Simulation summary

InGaZnO4 in a low-density amorphous state at 5.24 g/cm³, nearest metal to an H on metal at an O vacancy holding one H (charge -1; with two electrons trapped on metals) by r2SCAN ΔSCF (remark: not checked against measurements; a learned potential made the glass; some sites may ionize in a larger cell; some sites include a lasting rearrangement of the glass; most sites are probably less stable than at charge +1) => 1-sigma scatter of the Ga 2p core-electron binding energy shift (ΔCEBE) across 16 sites where the atom concerned is gallium 0.27 eV
α-cristobalite SiO2(101) surface with 4.9 single silanol groups per nm², band of the Si-O stretch of O bonded to Si and Sn (mixed with the Sn-O stretch of O bonded to Si and Sn; one mode per cell) at the reacting site before the step Sn-O-H* + HfCl4 → Sn-O-HfCl3* + HCl (earlier: SnCl4 binds at O-H and loses Cl as HCl, then H2O replaces the grafted group's Cl with OH, releasing HCl (three times)), 1.6 nm² cell by rev-vdW-DF2 (remark: such values missed their lab check in r2SCAN+rVV10) => ω_harm 1012 cm^-1